First-principles data

crystal & space group & system & measured & functional & remark & computed VBM–CBM gap [eV] \\
\hline
orthorhombic Ti$_{2}$Hf$_{3}$C$_{2}$N$_{3}$ & Imm2 & (010) surface plane, film thickness 6.7 Å & - & r²SCAN+SOC & - & 0.00 \\
tetragonal ordered CdS$_{0.5}$Se$_{0.5}$ & I$\bar{4}$2d & - & - & GGA-PBEsol & - & 0.71 \\
TaMoS3Se & Pmc21 & - & - & HSE06+D3(BJ) & - & 0.00 \\
monoclinic Zn$_{2}$Ag$_{2}$Au$_{3}$ & C2/m & (001) surface plane, film thickness 12.6 Å & - & HISS & - & 0.00 \\
hexagonal Au$_{5}$Ba & P6/mmm & (10$\bar{1}$0) surface plane, film thickness 16.0 Å & bulk Au5Ba (P6/mmm): band gap = 0 eV (a metal, no gap) & HISS & - & 0.00 \\
orthorhombic ordered Rb$_{0.5}$K$_{0.5}$C & Pnma & (010) surface plane, film thickness 8.6 Å & - & r2SCAN meta-GGA & - & 3.19 \\
orthorhombic Ta$_{2}$ZrC & Cmmm & (100) surface plane, film thickness 9.6 Å & - & DFT-LDA & - & 0.00 \\
KZrTe2 & - & (11-20) film, about 8 Å thick (on the ordered crystal's own axes), with Cs for the outermost K & - & GGA-PBEsol & - & 0.00 \\
monoclinic TlBeBr$_{3}$ & C2/m & (001) surface plane, film thickness 16.3 Å & - & HISS+SOC & - & 4.63 \\
orthorhombic In$_{2}$PdSc & Cmcm & (001) surface plane, film thickness 10.9 Å & - & HSE12s & - & 0.00 \\
monoclinic Ge$_{2}$BiSb$_{3}$Se$_{8}$ & Pm & - & - & HSE06 hybrid DFT & - & 0.37 \\
Sc2Pt10SiGe & I4/mmm & - & - & r2SCAN meta-GGA & - & 0.00 \\
YAgAl & P-62m & - & - & DFT-LDA & - & 0.00 \\
SnS2 & R-3m & sheet, 2 layers & SnS2 (P-3m1): band gap = 2.27 eV (monolayer) & PBEsol+D3(BJ) & - & 1.51 \\
cubic AlPtLi$_{2}$ & F$\bar{4}$3m & (110) surface plane, film thickness 8.5 Å & - & r²SCAN+SOC & - & 0.00 \\
ScCo & Pm-3m & (110) surface, 6.5 Å film & bulk ScCo (CsCl type, Pm-3m): band gap = 0 eV (a metal, no gap) & GGA-PBEsol & - & 0.00 \\
ScPS4 & P-1 & sheet, 2 layers & - & HISS & - & 3.43 \\
Ir2Rh3NiPt & P-1 & - & - & HSE06 hybrid DFT & - & 0.00 \\
tetragonal Ga$_{2}$Mo$_{2}$Ti & P4/mbm & (100) surface plane, film thickness 6.7 Å & - & GGA-PBEsol & - & 0.00 \\
tetragonal AuSrP & I4$_{1}$md & - & - & SG4 & - & 0.00 \\
Ba2CaB2Se2S4 & P-1 & - & - & M08-SO & - & 4.68 \\
orthorhombic In$_{2}$AlCu$_{9}$ & Immm & - & - & GGA-PBEsol & - & 0.00 \\
Hf4AuZnC2 & P-6m2 & - & - & HSE12s & - & 0.00 \\
rhombohedral CaSrNI & R$\bar{3}$m & (11$\bar{2}$0) surface plane, film thickness 7.7 Å & - & PBEsol+D3(BJ) & - & 1.45 \\
GdO2 & C2/m & (010) surface, 5.8 Å film & - & HISS & - & 4.33 \\
Hf2TiVN4 & R-3m & (11-20) surface, 4.6 Å film & - & HSE06 hybrid DFT & - & 0.00 \\
LiFeO3 & Pnna & (100) surface, 9.5 Å film & - & HSE06 hybrid DFT & not the ground state & 0.81 \\
rhombohedral Sb$_{2}$S$_{2}$Te & R3m & - & - & HSE06+D3(BJ) & - & 1.03 \\
tetragonal Ni$_{4}$PtFeMn$_{4}$ & P4mm & (110) surface plane, film thickness 4.1 Å & - & GGA-PBEsol & - & 0.00 \\
monoclinic Pt$_{3}$Hf$_{2}$S$_{7}$Se$_{3}$ & Cm & sheet, 1-layer & - & HSEsol+SOC & - & 1.45 \\
RhCo & I41/amd & (101) surface, 13.0 Å film & - & PBEsol+DMFT & - & 0.00 \\
triclinic MnAs$_{2}$F$_{12}$ & P$\bar{1}$ & sheet, 2L & - & HSEsol & - & 5.11 \\